DFT results

formula  method  remark  single-path rate of adatom descent at the step via the hopping mechanism at 25 °C [s⁻¹]  single-path rate of adatom descent at the step via the hopping mechanism at 100 °C [s⁻¹]  single-path rate of adatom descent at the step via the hopping mechanism at 250 °C [s⁻¹]  single-path rate of adatom descent at the step via the hopping mechanism at 400 °C [s⁻¹]
one adsorbed Ir atom at an A-type step (square microfacet) of Ir(111) with an alternating Ir–Sn step edge  transition-state theory on r2SCAN+rVV10  this method missed its lab check on barriers; the adatom is metastable, as it's lower once it enters or rearranges the surface; the added element's arrangement is assumed  1.8e-05  0.051  460  71000
single Mo adatom at a close-packed step on the Rh(100) surface  transition-state theory on RPBE with PBEsol's prefactor  the same calculation in r2SCAN+rVV10 missed its lab check on barriers  1.5e-16  7.4e-11  0.00022  0.88
single Al adatom at a close-packed step on the Cu(100) surface  transition-state theory on RPBE with r2SCAN+rVV10's prefactor  the same calculation in r2SCAN+rVV10 missed its lab check on barriers  37  6800  2.6e+06  7.1e+07
isolated Ru adatom at the B-type step of Ru(0001), triangular microfacet, with every third step-edge site occupied by Ti  transition-state theory on RPBE with PBEsol's prefactor  the same calculation in r2SCAN+rVV10 missed its lab check on barriers; the adatom is metastable, as it's lower once it enters or rearranges the surface; functionals disagree on its spin; the added element's arrangement is assumed  0.00037  0.57  2400  240000
isolated Ag adatom at the B-type step (triangular microfacet) on Co(0001)  transition-state theory on r2SCAN+rVV10 with RPBE's prefactor  this method missed its lab check on barriers  21000  720000  4e+07  3.8e+08